Task: estimate the RPBE//rev-vdW-DF2 result for the splitting of CH3OH* into CH3* and OH* on the NiAl(100) surface with aluminum as the outermost layer.
Answer: barrier height from the adsorbed reactant to the transition state 0.90 eV and transition-state energy relative to the gas-phase reactant 0.38 eV

Task: estimate the RPBE//rev-vdW-DF2 result for the reaction Rh(C2H4)2(acac)* → Rh(C2H4)2* + acac* on Rh(111) precovered with 7.6 CO per nm² (1.57 nm² cell, acac: acetylacetonate) (remark: the barrier may be far too high, as the path may not begin at the reactant's lowest pose; DFT didn't follow the whole path; the reactant is unbound in this method, so this means little).
Answer: barrier height from the adsorbed reactant to the transition state 1.00 eV

Task: estimate the r2SCAN+rVV10//rev-vdW-DF2 result for the reaction Ni(CH3CH(CH3)NCHCHNC(CH3)CH3)* → Ni* + CH3CH(CH3)NCHCHNC(CH3)CH3* on Ni/Si-terminated NiSi(010) (axes b < a < c) (remark: the same calculation in rev-vdW-DF2 missed its lab check; only an estimate, as no saddle converged).
Answer: barrier height from the adsorbed reactant to the transition state 1.28 eV

Task: estimate the optB88-vdW//rev-vdW-DF2 result for the reaction Ru(CH2CHCHCH2)(PhEt)* → Ru(CH2CHCHCH)(PhEt)* + H* on Ru(0001) precovered with 7.5 O per nm² (1.59 nm² cell, PhEt: ethylbenzene) (remark: the same calculation in rev-vdW-DF2 missed its lab check on clean surfaces' barriers; an adsorbate's ring lies on the surface, and has nearly left its metal; an adsorbed state may be short-lived; the barrier may be far too high, as the path may not begin at the reactant's lowest pose).
Answer: barrier height from the adsorbed reactant to the transition state 0.89 eV